First-principles data

At the r²SCAN+rVV10 level, tetragonal AgNi$_{4}$Pt$_{5}$ (No. 123) (remark: doubtful: it includes the strain energy of another functional's geometry) shows a formation energy from the elements of -0.11 eV per atom.
According to r²SCAN, tetragonal TiZr$_{3}$Ba$_{4}$O$_{12}$ (No. 123) (at p = 4 GPa) has an a-axis lattice constant of 4.134 Å, a c-axis lattice parameter of 16.45 Å, a theoretical density of 6.276 g cm⁻³, an average nearest-neighbor distance of 2.209 Å, a shortest center-to-vertex distance in the O coordination polyhedron of 1.920 Å and a maximum first-shell bond length around oxygen of 2.117 Å.
At the HSE12s level, monoclinic V$_{6}$PdPtSi$_{4}$ (No. 6) (-3% uniaxial strain parallel to [010]) shows a calculated E$_{gap}$ of 0.00 eV.
At the HSE level, Hg2Cd5S4Se3 (R3m) (on the lattice of Hg2Zn5S4Se3) shows an average nearest-neighbor distance of 2.445 Å and an average distance from the Cd site to its 4 nearest neighbors of 2.461 Å.
According to r²SCAN, tetragonal Pd$_{3}$Cr (No. 139) has a total magnetic moment per atom of 0.84 Bohr magnetons per atom.
According to HSE06+D3(BJ), PAt3 (R-3) (+0.75% biaxial strain in the (0001) plane) (remark: doubtful) has a conduction-band effective mass of 0.36 mₑ.
According to BEEF-vdW, KLaCl4 (P4/mmm) has a C$_{33}$ of 41.08 GPa, a C$_{44}$ of 7.59 GPa, a ν$_{VRH}$ of 0.303, a v$_{L}$ (polycrystal) of 3.928 km/s, a transverse wave speed c$_{T}$ in a polycrystalline solid of 2.088 km/s and a Debye temperature from elastic constants of 222.7 K.
According to PBEsol+D3(BJ), famatinite-type Cu$_{3}$AsSe$_{4}$ ([100]–[001] shear strain: +5.4%) has a calculated E$_{gap}$ of 0.00 eV. Experiment gives unstrained Cu3AsSe4 (I-42m) a band gap of 0.88 eV (298 K).
At the r²SCAN level, RuCo3Ag (R3m) (on the lattice of RuCo3Cu) shows a total magnetic moment per atom of 1.18 Bohr magnetons per atom.
At the r²SCAN+D3(BJ) level, Mg2AuInS4 (I-42m) shows a conduction-band effective mass of 0.20 mₑ.
According to HSE, rhombohedral RbCN (No. 160) has an atomic volume of 22.6 A^3/atom.
At the PBEsol+D3 level, cubic carbon diselenide (No. 205) (remark: doubtful: it includes the strain energy of another functional's geometry) shows a relative total energy (P42/mnm phase taken as zero) of -15.32 meV atom⁻¹.